Simulation summary

PBEsol on rescaled r2SCAN geometries predicts that an added oxygen atom in amorphous TaB2 (in one cell, at the most stable site, with nearby atoms B 1.43, Ta 2.07, Ta 2.12, Ta 2.31 Å away, without zero-point energy) (remark: not checked against measurements; a learned potential made the glass) has a solution energy at the most stable site (per atom, from triplet O2 gas) of -2.40 eV. PBEsol on rescaled r2SCAN geometries gives an added carbon atom in amorphous Ti42C17N41 (average over simulation cells, zero-point energy not included) (remark: not checked against measurements; the glass itself settled at a site, which makes this unsure; a most stable site has a host atom moved to another place, and a lower one may have been missed; a learned potential made the glass) a solution energy at the most stable site (per atom, from diamond) of 0.28 eV. DFT (r2SCAN) gives an added helium atom in amorphous MoN (in one cell, at the most stable site, with nearby atoms Mo 2.22, N 2.38, N 2.44, N 2.46, N 2.48, Mo 2.56 Å away, without zero-point energy) (remark: not checked against measurements; a learned potential made the glass) a solution energy at the most stable site (per atom, from He gas) of 0.72 eV. DFT (r2SCAN) gives an added sulfur atom in amorphous W2N (in one cell, at the most stable site, with nearby atoms W 2.37, W 2.40, W 2.44, W 2.54, W 2.55, N 2.61, N 2.63, W 2.71 Å away, without zero-point energy) (remark: not checked against measurements; a most stable site has a host atom moved to another place, and a lower one may have been missed; a learned potential made the glass) a solution energy at the most stable site (per atom, from triplet S2 gas) of -1.56 eV. PBEsol on rescaled r2SCAN geometries predicts that an extra O atom in amorphous W4N (in one cell, at the most stable site, with nearby atoms W 1.99, W 2.02, W 2.08, W 2.11 Å away, without zero-point energy) (remark: not checked against measurements; a site's energy may be too low, if the glass itself settled; a most stable site has a host atom moved to another place, and a lower one may have been missed; a learned potential made the glass) has a solution energy at the most stable site (per atom, from triplet O2 gas) of -2.69 eV. DFT (r2SCAN) predicts that an extra C atom in amorphous Ta4N5 (in one cell, at the most stable site, with nearby atoms Ta 2.09, Ta 2.16, Ta 2.16, Ta 2.19, Ta 2.19, Ta 2.23 Å away, without zero-point energy) (remark: not checked against measurements; a most stable site has a host atom moved to another place, and a lower one may have been missed; a learned potential made the glass) has a solution energy at the most stable site (per atom, from diamond) of -0.88 eV. DFT (r2SCAN) gives an added carbon atom in amorphous Ru72B28 (one cell, ground-state site, nearest neighbors Ru at 2.01, 2.02, 2.04, 2.08, 2.09 and 2.28 Å, without ZPE correction) (remark: not checked against measurements; a learned potential made the glass) a solution energy at the most stable site (per atom, from diamond) of 0.29 eV.